compound; symmetry; case; functional; work function φ [eV]
Co2Ge(010) slab; Pnma; film thickness 3.8 Å; PBEsol; 4.63
MoWSi4(100) slab; P4/nmm; film thickness 4.8 Å; PBE; 4.84
Hf4CN(100) slab; Cmmm; film thickness 15.0 Å; PBEsol; 3.63
FeB-type ZrGe(010) slab; -; film thickness 7.9 Å; LDA; 3.79